Simulation summary

Q: What does hybrid DFT (HSE06) give for tetragonal Zr2WSi2 (space group P4/mbm, tetragonal)?
A: The theoretical electronic band gap is 0.00 eV.